Computed values

1. ordered Ta1.5Nb1.5Ru in I4mm, #107: HISS volume 16.7 Å³/atom
2. Cu3Zr2Si in R-3m, #166, on the lattice of Zr2Rh3Si: N12 (remark: doubtful: a missing or small moment may come from starting with too little spin, or none) net moment 0.00 μB/atom
3. XeF2 in I4/mmm, at 6 GPa: vdW-DF3-opt1 lowest optical phonon at the zone centre (negative if imaginary) 186.6 cm⁻¹
4. ZnIrBa2N in P4/mmm, #123, +2% uniaxial strain along [110]: rev-vdW-DF2 volume 25.8 Å³/atom
5. TiSi2C3 in Imm2, #44: GGA-PBEsol lowest optical phonon at the zone centre (negative if imaginary) 210.7 cm⁻¹
6. ordered Hf0.5Ti0.5S2 in C2/c, #15: rVV10 hole mass (harmonic mean over directions) 0.602 m_e, shear modulus (Hill average) 26.42 GPa, Young's modulus (Hill average) 65.35 GPa, Poisson's ratio (Hill average) 0.237
7. Al2Se2Te in I4_1md, #109: GGA-PBEsol shear modulus (Hill average) 16.68 GPa, Young's modulus (Hill average) 40.59 GPa, elastic constant C11 55.41 GPa, elastic constant C12 10.62 GPa, elastic constant C13 11.21 GPa
8. Sc4Te3SeS3 in C2: GGA-PBEsol (remark: doubtful) mean electronic relative permittivity 13.94, long-wavelength refractive index (mean over directions) 3.733
9. InHg2CuSe4 in I-4, #82, +1% biaxial strain in the (001) plane: r²SCAN strain normal to the (001) plane -1.460 %
10. GaAg2BSe3S in P1, #1: GGA-PBEsol calculated band gap 1.07 eV
11. TaHf2CN2 in I4/mmm, #139: GGA-PBEsol resistivity times mean free path, ρλ (along c) 21.86 10⁻¹⁶ Ω m²
12. Rb4HCl3 in Cmmm: GGA-PBEsol energy of formation -1.53 eV/atom